Computed values

The reaction Ru(acac)2(CO)2 → Ru(acac)2(CO)* + CO* (Ru(acac)2(CO)2 = bis(acetylacetonato)dicarbonylruthenium) at a full inhibitor layer of (dimethylamino)trimethylsilane (bound by SiMe3(NMe2) → SiC5H14N* + ½ H2; 1.9 per nm²) on bare Ru(0001) surface (1.57 nm² cell) was studied in r2SCAN+rVV10 (remark: the inhibitors move aside, over an unknown barrier), where its min of the two reacting Ru-C distances at the TS equals 2.11 Å, its transition-state Ru-C distance of the reacting pairs, longer of the two equals 2.26 Å and its d(Ru–Ru) of the reacting atoms at the TS equals 2.89 Å.
The reaction Ru(tmm)(CO)3 → Ru(tmm)(CO)2* + CO* (Ru(tmm)(CO)3 = tricarbonyl(trimethylenemethane)ruthenium) at a full inhibitor layer of pyridine (bound by pyridine → C5H4N* + H*; 3.8 per nm²), less one molecule per cell, on clean C54-TiSi2(001) (1.57 nm² cell) was studied in r2SCAN+rVV10 (remark: the slab has a lower form), where its Ru–C distance of the forming or breaking bond in the activated complex equals 2.22 Å, its Ru–Ti distance of the forming or breaking bond in the activated complex equals 3.02 Å and its C–Si distance of the forming or breaking bond in the activated complex equals 1.94 Å.
The reaction Ru(tmm)(CO)3 → Ru(tmm)(CO)2* + CO* (Ru(tmm)(CO)3 = tricarbonyl(trimethylenemethane)ruthenium) at a full inhibitor layer of diethyl sulfide (bound by Et2S → C4H9S* + ½ H2; 2.7 per nm²), less one molecule per cell, on bare Cu(111) surface (1.48 nm² cell) was studied in r2SCAN+rVV10 (remark: the inhibitors move aside, over an unknown barrier), where its Ru–C distance of the forming or breaking bond in the activated complex equals 2.60 Å and its C–Cu distance of the forming or breaking bond in the activated complex equals 1.88 Å.
The reaction Ru(tmm)(CO)3 → Ru(tmm)(CO)2* + CO* (Ru(tmm)(CO)3 = tricarbonyl(trimethylenemethane)ruthenium) at a full inhibitor layer of N,N-dimethylaniline (bound by PhNMe2 → C8H10N* + ½ H2; 2.2 per nm²) on clean TiN(100) (1.78 nm² cell) was studied in r2SCAN+rVV10, where its Ru–C distance of the forming or breaking bond in the activated complex equals 2.86 Å and its C–Ti distance of the forming or breaking bond in the activated complex equals 3.48 Å.
Within r2SCAN+rVV10, the reaction Ru(tmm)(CO)3 → Ru(tmm)(CO)2* + CO* (Ru(tmm)(CO)3 = tricarbonyl(trimethylenemethane)ruthenium) at a full inhibitor layer of acetylacetone (enol) (bound by Hacac → C5H7O2* + ½ H2; 2.4 per nm²), less one molecule per cell, on bare Pt(111) surface (1.67 nm² cell) is found to have a Ru–C distance of the forming or breaking bond in the activated complex of 2.68 Å, a Ru–Pt distance of the forming or breaking bond in the activated complex of 2.57 Å and a C–Pt distance of the forming or breaking bond in the activated complex of 1.86 Å.
The reaction Ru(tmm)(CO)3 → Ru(tmm)(CO)2* + CO* (Ru(tmm)(CO)3 = tricarbonyl(trimethylenemethane)ruthenium) at a full inhibitor layer of aniline (bound by aniline → C6H6N* + H*; 2.7 per nm²), less one molecule per cell, on clean NiSi(010) facet (space group No. 62 in the Pnma setting, shortest lattice vector b) (1.13 nm² cell) was studied in r2SCAN+rVV10 (remark: other bonds change too; the slab has a lower form), where its Ru–C distance of the forming or breaking bond in the activated complex equals 2.64 Å, its Ru–Si distance of the forming or breaking bond in the activated complex equals 2.44 Å and its C–Si distance of the forming or breaking bond in the activated complex equals 1.89 Å.